Computed values

Crystal, Space group, System, Functional, Remark, Result
GaN (gallium nitride), -, "vacancy–scandium defect pair (V_Ga–Sc_Ga), charge 0, spin 3/2, about Cs symmetry, nucleus: Sc with 4 N at 1.99 to 2.11 Å, part of the defect, 4.63 Å from the atom with the most spin", DD-PBE0 on HSE06 geometries, "not checked against measurements; the sign means little, as η is near 1", scandium-45 quadrupole coupling constant (QCC) 12.9 MHz
MgO (magnesium oxide), -, "scandium–boron defect pair (Sc_Mg–B_Mg), charge -1, spin 1/2, about Cs symmetry, nucleus: Sc with 6 O at 2.05 to 2.41 Å and 1 B at 2.38 Å, part of the defect, 2.38 Å from the atom with the most spin", HSE06, not checked against measurements, scandium-45 quadrupole coupling constant (QCC) -16.0 MHz; EFG asymmetry (Vxx − Vyy)/Vzz 0.28
4H-SiC, P63mc, "Mg on Si's site next to Sc on Si's site, 4H polytype, charge 0, spin 3/2, on the hexagonal site of Si and the quasi-cubic site of Si, about Cs symmetry, nucleus: Sc with 4 C at 2.10 to 2.15 Å, part of the defect, 2.1 Å from the atom with the most spin", DD-PBE0 on HSE06 geometries, not checked against measurements; the ground state is unsure, scandium-45 quadrupole coupling constant (QCC) 9.33 MHz